DFT results

Crystal; Space group; Functional; Result
Cr1 La1 O6 Sn1 Sr1; Pc, no. 7; r²SCAN+U; "shortest Cr–O bond length 1.99 Å; shortest Sn–O bond length 2.05 Å; shortest La–O bond length 2.42 Å; shortest Sr–O bond length 2.49 Å"
Mg1 O1 Sr3; Pm-3m, no. 221; r²SCAN+rVV10; "shortest Sr–O bond length 2.64 Å; shortest Sr–Mg bond length 3.74 Å"